Computed values

We ran r2SCAN meta-GGA on TiAg<sub>3</sub> (Pm-3m) and found that its net magnetization is 0.57 Bohr magnetons per atom.
When Ca4Ga2Mn2O11 (P4/mmm) is calculated with DFT (PBE) (remark: not the ground state), the electronic density of states near the Fermi level (within about 0.4 eV) is 0.067 states/eV per atom, the electron spin polarization in an energy window around E<sub>F</sub> is 85.66 % and the highest spin moment of any atom is 2.267 μ_B.
We ran SevenNet-0 (machine-learned potential) on AlB<sub>3</sub>N<sub>2</sub>P<sub>2</sub> (P3m1) and found that its lowest optical phonon frequency at Γ (imaginary shown as negative) is 115.6 cm⁻¹.
When PtCo<sub>3</sub>Ge<sub>2</sub>Si<sub>2</sub> (Amm2) is calculated with MACE-MPA-0 (machine-learned potential), the lowest optical phonon frequency at Γ (imaginary shown as negative) is 78.53 cm⁻¹.
We ran DFT (PBEsol) on ZrVO4 (Pmc21) (on the lattice of TiVO4) and found that its electronic density of states near the Fermi level (within about 0.4 eV) is 0.234 states/eV per atom, its electron spin polarization in an energy window around E<sub>F</sub> is 79.12 % and its highest spin moment of any atom is 0.716 μ_B.
We ran DFT (PBE) on NiHfO<sub>3</sub> (R-3) and found that its electron effective mass m* is 2.42 m_e.
We ran DFT-LDA on MgCd2SeTe2 (P3m1) and found that its harmonic mean of the directional hole effective masses is 0.188 m_e.
We ran r2SCAN meta-GGA on VWO<sub>5</sub> (Pmn2<sub>1</sub>) (+2.4% biaxial strain in the (001) plane, other dimensions held) and found that its average nearest-neighbor distance ⟨d<sub>NN</sub>⟩ is 1.790 Å, its shortest bond length from W to its first coordination sphere is 1.751 Å and its maximum first-shell bond length around tungsten is 2.256 Å.